Crystal, Symmetry, System, Method, Remark, Bulk elastic modulus [GPa], experimental value
PuZn₂, "Fd3̄m, no. 227", -, GGA-PBEsol, -, 80, -
Al₂CaP₂, "P6₃/mmc, no. 194", -, MACE-MPA-0 (machine-learned potential), -, 70, -
FeLa₂Rh₄Sb₃, "P4̄m2, no. 115", -, r2SCAN meta-GGA, -, 123, -
Zr6RuSi2, P-62m, -, SevenNet-l3i5 (machine-learned potential), -, 119, -
BaBi₂MgZn, "Cmc2₁, no. 36", -, MACE-MPA-0 (machine-learned potential), -, 33, -
Ag₃Li, "Pm3̄m, no. 221", -, MACE-MPA-0 (machine-learned potential), -, 62, -
AgCu₂In₂Ni, "P3m1, no. 156", -, r2SCAN meta-GGA, -, 117, -
CsGeI₆Sb, "P312, no. 149", -, MACE-MPA-0 (machine-learned potential), -, 8, -
MnPd2Ni, P4/mmm, -, DFT-LDA, not the ground state, 172, -
FePdPt₂, "Pmmm, no. 47", -, PET-OMat-S (machine-learned potential), -, 74, -
TaCo4Si5, P4/mmm, on the lattice of TaCo4Al5, r2SCAN meta-GGA, -, 150, -
CoNi₅Pt₆, "Immm, no. 71", -, PET-OMat-S (machine-learned potential), -, 206, -
half-Heusler NbIrGe, F-43m, -, HSE06 hybrid DFT, -, 215, -
Al₁₀TaW, "P312, no. 149", -, EAM (force field), -, 70, -
Ag₈Ge, "I4/mmm, no. 139", -, GGA-PBEsol, -, 114, -
Pb7SnSe8, Fm-3m, on the lattice of Pb7SnS8, r2SCAN meta-GGA, -, 78, -
GaIr₂LaSi, "I4mm, no. 107", -, PET-OMat-S (machine-learned potential), -, 130, -
CdCs₂F₄, "I4/mmm, no. 139", on the lattice of Cs2MnF4, MACE-MPA-0 (machine-learned potential), -, 42, -
PPdRh, "P4/nmm, no. 129", on the lattice of RhPdAs, SevenNet-l3i5 (machine-learned potential), -, 103, -
CsScSe₂, "R3̄m, no. 166", -, GGA-PBEsol, -, 42, -
BiIn₅P₂Sb₂, "R3m, no. 160", -, SevenNet-0 (machine-learned potential), -, 37, -
Ba2SrHgO4, P2/m, -, GGA-PBEsol, -, 61, -
Mg₂O₄Pt, "Cmmm, no. 65", -, MACE-MPA-0 (machine-learned potential), -, 109, -
Ag₈Al, "I4/mmm, no. 139", -, r2SCAN meta-GGA, -, 106, -
COSe, "R3m, no. 160", -, vdW-DF2, -, 8, -
O₃Pb₂Zn, "P3̄m1, no. 164", -, DFT-LDA, doubtful: the cell is unstable against strain in DFT, 129, -
Ta, "Pm3̄n, no. 223", -, GGA-PBEsol, -, 206, "Ta (phase not stated): bulk modulus 194 GPa (isothermal, K' fixed at ultrasonic value, high-pressure X-ray diffraction)"
AuCuTa₆, "P4/mmm, no. 123", -, PET-OMAD-S (machine-learned potential), -, 185, -
VPtSe2Te2, P-3m1, on the lattice of TaPtSe2Te2, r²SCAN+rVV10, -, 26, -
hexagonal PdTe, -, -, BEEF-vdW, -, 87, -
Al₄NiPtRu₂, "P4mm, no. 99", -, r2SCAN meta-GGA, -, 202, -
BaO₃Sr₂, "C2/c, no. 15", -, rigid-ion Morse (force field), -, 68, -